DFT results

## the reaction Si3H8* → SiH3SiH2* + SiH3* on Co/Si-terminated CoSi(100) precovered with 3.2 Me-amd per nm², 1.56 nm² cell, Me-amd: N,N'-dimethylacetamidinate
r²SCAN+rVV10//rev-vdW-DF2 results
remark: not checked against measurements; it may split as it lands; the layer has a lower arrangement that the search missed; the slab's lower magnetic state isn't used
reaction energy relative to isolated adsorbed species, without coadsorbate interactions: -0.87 eV

## reaction Hf(N(CH3)2)(NH3)(Cp)* → Hf(HN(CH3)2)(NH2)(Cp)* on Hf/N-terminated HfN(100)
rev-vdW-DF2 results
remark: this method puts whole depositions too far uphill
reaction energy relative to isolated adsorbed species, without coadsorbate interactions: -0.18 eV